Calculated properties

Formula & Symmetry & Case & Functional & Result \\
\hline
Ca3Sn2O7 & I4/mmm & on the lattice of Ca3V2O7 & r2SCAN & mean nearest-neighbor separation 2.003 angstrom; ⟨dNN⟩ (Sn site, 6-fold coordination) 1.912 angstrom \\
PdTa2Se6 & C2/m & in the PdV2Se6 lattice & r2SCAN+D3(BJ) & mean nearest-neighbor separation 2.524 angstrom; ⟨dNN⟩ (Ta site, 6-fold coordination) 2.566 angstrom \\